Calculated properties

The H interstitial next to a substitutional Cl impurity at the O site in monoclinic ZrO2 (space group P21/c) was studied in DFT-HSE06 (remark: the host may rearrange around Cl_O(+3)), where its E_bind (Cl_O (q = +3) + H_i (q = +1) ⇌ (Cl_O-H_i) (q = +4), positive if bound) equals -0.25 eV.

A vacancy on the Si sublattice next to a substitutional Mg impurity at the Si site in 4H-SiC was studied in DFT-HSE06 (remark: Mg_Si–v_Si(-3) can rearrange into a lower defect; Mg_Si–v_Si can rearrange into a lower defect; v_Si can rearrange into a lower defect), where its E_bind (Mg_Si (q = -2) + V_Si (q = -1) ⇌ (Mg_Si-V_Si) (q = -3), positive if bound) equals -1.04 eV.

Within DFT-HSE06, a vacancy on the Al sublattice next to a substitutional F impurity at the O site in α-Al2O3 (remark: the host may rearrange around F_O–v_Al(+1); v_Al can rearrange into a lower defect) is found to have an E_bind (F_O (q = +1) + V_Al (q = 0) ⇌ (F_O-V_Al) (q = +1), positive if bound) of 1.17 eV.

O on C's site next to interstitial C in C (space group Fd-3m) was studied in DFT-HSE06, where its E_bind (E_F at the VBM, positive if bound) equals 6.11 eV, its E_bind (E_F at midgap, positive if bound) equals 9.61 eV, its E_bind (E_F at the CBM, positive if bound) equals 7.18 eV and its E_bind (neutral pair from neutral constituents, positive if bound) equals 9.61 eV.

Within DFT-r2SCAN, a substitutional Sn impurity at the In site next to a substitutional F impurity at the O site in InGaZnO4 (space group P2/m) (chemically ordered alloy) is found to have an E_bind (F_O (q = +1) + Sn_In (q = +1) ⇌ (F_O-Sn_In) (q = +2), positive if bound) of -0.56 eV.

The H interstitial next to a substitutional Sr impurity at the Hf site in HfO2 (space group Pca21) was studied in DFT-HSE06 (remark: the host may rearrange around Sr_Hf–H_i(+2); the host may rearrange around Sr_Hf(+1)), where its E_bind (Sr_Hf (q = +1) + H_i (q = +1) ⇌ (Sr_Hf-H_i) (q = +2), positive if bound) equals 0.10 eV.

Within PBE0, a substitutional N impurity at the O site next to a substitutional Al impurity at the La site in A-type La2O3 (remark: the host may rearrange around N_O(+2)) is found to have an E_bind (Al_La (q = 0) + N_O (q = +2) ⇌ (Al_La-N_O) (q = +2), positive if bound) of 0.95 eV.

Within DFT-r2SCAN, a substitutional Mo impurity at the In site next to a substitutional Ga impurity at the In site in bixbyite In2O3 (space group Ia-3) is found to have an E_bind (Ga_In (q = 0) + Mo_In (q = +3) ⇌ (Ga_In-Mo_In) (q = +3), positive if bound) of 0.20 eV, an E_bind (Ga_In (q = 0) + Mo_In (q = +2) ⇌ (Ga_In-Mo_In) (q = +2), positive if bound) of 0.14 eV and an E_bind (Ga_In (q = 0) + Mo_In (q = +1) ⇌ (Ga_In-Mo_In) (q = +1), positive if bound) of 0.00 eV.

A vacancy on the N sublattice next to a substitutional Be impurity at the B site in h-BN (space group P63/mmc) was studied in PBE0, where its E_bind (Be_B (q = -1) + V_N (q = +1) ⇌ (Be_B-V_N) (q = 0), positive if bound) equals 2.98 eV, its E_bind (Be_B (q = -1) + V_N (q = 0) ⇌ (Be_B-V_N) (q = -1), positive if bound) equals 1.90 eV and its E_bind (Be_B (q = -1) + V_N (q = -1) ⇌ (Be_B-V_N) (q = -2), positive if bound) equals 0.65 eV.

A substitutional N impurity at the O site next to a substitutional F impurity at the O site in C-type Y2O3 was studied in DFT-HSE06, where its E_bind (E_F at midgap, positive if bound) equals 0.39 eV, its E_bind (E_F at the CBM, positive if bound) equals -0.15 eV and its E_bind (neutral pair from neutral constituents, positive if bound) equals 3.04 eV.

A substitutional Mg impurity at the Al site next to a substitutional B impurity at the Al site in wurtzite AlN (space group P63mc) was studied in DFT-r2SCAN, where its E_bind (B_Al (q = +1) + Mg_Al (q = 0) ⇌ (B_Al-Mg_Al) (q = +1), positive if bound) equals 0.51 eV, its E_bind (B_Al (q = 0) + Mg_Al (q = 0) ⇌ (B_Al-Mg_Al) (q = 0), positive if bound) equals 0.70 eV and its E_bind (B_Al (q = 0) + Mg_Al (q = -1) ⇌ (B_Al-Mg_Al) (q = -1), positive if bound) equals 0.12 eV.

Within DFT-HSE06, the H interstitial next to a substitutional Ga impurity at the Cd site in zinc blende CdTe (space group F-43m) is found to have an E_bind (E_F at the VBM, positive if bound) of -0.33 eV, an E_bind (E_F at midgap, positive if bound) of -0.05 eV, an E_bind (E_F at the CBM, positive if bound) of 1.12 eV and an E_bind (neutral pair from neutral constituents, positive if bound) of 1.46 eV.

Within PBE0, a N-on-O antisite next to a substitutional F impurity at the O site in Si2N2O (space group Cmc21) is found to have an E_bind (F_O (q = +1) + N_O (q = 0) ⇌ (F_O-N_O) (q = +1), positive if bound) of 0.02 eV and an E_bind (F_O (q = +1) + N_O (q = -1) ⇌ (F_O-N_O) (q = 0), positive if bound) of 0.69 eV.

Within DFT-HSE06, a substitutional O impurity at the As site next to a substitutional In impurity at the Ga site in zinc blende GaAs is found to have an E_bind (E_F at the VBM, positive if bound) of 0.30 eV, an E_bind (E_F at midgap, positive if bound) of 0.30 eV and an E_bind (neutral pair from neutral constituents, positive if bound) of 0.34 eV.

The N interstitial next to Ge on a lattice site in c-Si was studied in DFT-HSE06, where its E_bind (Ge_Si (q = 0) + N_i (q = +1) ⇌ (Ge_Si-N_i) (q = +1), positive if bound) equals 0.10 eV, its E_bind (Ge_Si (q = 0) + N_i (q = 0) ⇌ (Ge_Si-N_i) (q = 0), positive if bound) equals 0.09 eV and its E_bind (Ge_Si (q = 0) + N_i (q = -1) ⇌ (Ge_Si-N_i) (q = -1), positive if bound) equals 0.02 eV.

A substitutional Sc impurity at the Ga site next to a substitutional P impurity at the N site in wurtzite GaN (space group P63mc) was studied in DFT-HSE06 (remark: P_N–Sc_Ga(+6) can rearrange into a lower defect; P_N–Sc_Ga(+6) may not be converged), where its E_bind (P_N (q = +1) + Sc_Ga (q = 0) + 5 h⁺ ⇌ (P_N-Sc_Ga) (q = +6), positive if bound) equals 0.23 eV.